1. Cl-exchanged OH,H-co-terminated Ge(100)-(2×1) (one OH and one H per dimer, every OH on the same side of the row) with 2.3 OH per nm² converted to Cl, 1.28 nm² surface cell: r²SCAN+rVV10 (remark: from a provisional projection) mean Cl-Ge ICOHP (added Cl bonded to 1 Ge) -6.19 eV, mean Cl-Ge bond order ICOBI (added Cl bonded to 1 Ge) 0.87